Calculated properties

| Formula | Symmetry | Case | Functional | Remark | E_surf [J/m²] |
|---|---|---|---|---|---|
| Ta4Pd | Fmmm | (010) surface, 6.7 Å film | EAM (force field) | - | 1.85 |
| La₂RuPd | Fm-3m, no. 225 | (110) slab, film thickness 5.0 Å | GGA-PBEsol | - | 0.73 |
| NbRuP | Pnma, no. 62 | (010) slab, film thickness 5.6 Å | TM | doubtful: it includes the strain energy of another functional's geometry | 3.03 |
| Hf₂Zr₃Rh₃ | Immm, no. 71 | (100) slab, film thickness 5.1 Å | HSEsol | doubtful: it includes the strain energy of another functional's geometry | 2.35 |
| MnPtCu₂ | I4/mmm, no. 139 | (100) slab, film thickness 3.7 Å | GGA-PBEsol | - | 2.00 |
| Ir3Si2 | P-3m1 | (11-20) surface, 6.0 Å film | r2SCAN+SOC | - | 2.33 |
| Y₅Sc₄In₄ | I4/m, no. 87 | (101) slab, film thickness 8.8 Å | GGA-PBEsol | - | 1.29 |
| Ba₂V₂O₇ | C2/m, no. 12 | (110) slab, film thickness 12.3 Å | vdW-DF3-opt2 | doubtful: it includes the strain energy of another functional's geometry | 0.46 |
| Rh₅Pt | P4/mmm, no. 123 | (110) slab, film thickness 3.8 Å | MS0 | doubtful: it includes the strain energy of another functional's geometry | 2.70 |
| CuCdAlTe₃ | Cm, no. 8 | (010) slab, film thickness 4.3 Å | WC | doubtful: it includes the strain energy of another functional's geometry | 0.37 |
| SrMg₂InSn | I4mm, no. 107 | (100) slab, film thickness 11.7 Å | PET-MAD-S 1.6 (machine-learned potential) | - | 0.84 |
| XA-type Mn₂FeAl | - | (110) slab, film thickness 4.0 Å | MACE-MPA-0 (machine-learned potential) | - | 1.93 |